Simulation summary

r²SCAN predicts that PtRhMg2 in P4/mmm, No. 123 has a plasma frequency of 5.91 eV, a rms Fermi velocity of 7.96 ×10⁵ m/s, a resistivity times mean free path of 12.5 ×10⁻¹⁶ Ω m², a lowest plasma frequency of 5.40 eV, a highest plasma frequency of 6.15 eV and a resistivity times mean free path along best axis of 11.2 ×10⁻¹⁶ Ω m².